With DFT-r2SCAN, we obtain for WCu5 (No. 167) an E_form of 0.37 eV atom⁻¹. Calculations on BaSr2Pb3O9 (P-3m1) with MACE-MPA-0 (machine-learned potential) yield an E_form of -1.79 eV atom⁻¹. Calculations on PrFe4P6 (No. 15) with DFT-PBE yield an E_form of -0.43 eV atom⁻¹. With DFT-PBE, we obtain for double perovskite Ba2ScNbO6 an E_form of -3.26 eV atom⁻¹. Calculations on YTi2Co3Si3 (No. 38) with DFT-PBE yield an E_form of -0.68 eV atom⁻¹. Calculations on In4N2PSb (No. 8) with r2SCAN+SOC (remark: doubtful: it includes the strain energy of another functional's geometry) yield an E_form of 0.11 eV atom⁻¹. Calculations on Ta2NbCN2 (No. 6) with DFT (LDA) (remark: doubtful: it includes the strain energy of another functional's geometry) yield an E_form of -1.08 eV atom⁻¹. Calculations on InAl7N8 (No. 123) with PET-OMat-S (machine-learned potential) yield an E_form of -0.99 eV atom⁻¹.